Computed values

Compound, System, Functional, Remark, Average Cl–Ga ICOHP of added Cl bonded to 1 Ga [eV], "Mean ICOBI per Cl–Ga bond, added Cl with 1 Ga neighbors"
initially bare amorphous InGaZnO4 surface at an adsorbed HCl coverage of 1.7 nm⁻², cell area 1.16 nm², r2SCAN+rVV10, "a rebuilt layer, which a real surface needn't reach; from a provisional projection; one patch of a glass that a learned potential made", -7.19, 0.90
"GaN(0001) having three Ga–OH and one Ga–H2O per four top-layer Ga atoms, with 1.0 Ga–OH per nm² then converted to Ga–Cl", cell area 1.05 nm², r2SCAN+rVV10, from a provisional projection; the polar slab has an unscreened field; the starting surface has a lower form, -6.36, 0.78